Formula; Method; κ_Eck at 100 °C for the highest-lying TS; κ_Eck at 200 °C for the highest-lying TS; κ_Eck at 300 °C for the highest-lying TS; κ_Eck at 400 °C for the highest-lying TS
gas-phase abstraction Ti(CH3CH(CH3)O)4 + CH3 → Ti(CH3CH(CH2)O)(CH3CH(CH3)O)3 + CH4; ωB97M-V//ωB97X-D3(BJ); 14; 4.6; 2.7; 2.1
silyl-transfer reaction Rh(CH₂CHCH₂)₃ + Si₂Cl₆ → Rh(CH₂CHCH₂)₂(SiCl₃) + SiCl₃CH₂CHCH₂ in the gas phase; ωB97M-V//ωB97X-D3(BJ); 1; 1; 1; 1